Calculated properties

Task: estimate the DFT-r2SCAN result for Ca3Au8In (R3m).
Answer: lightness (L*) 80, a* value 6, b* value 3 and CIELAB chroma C* 6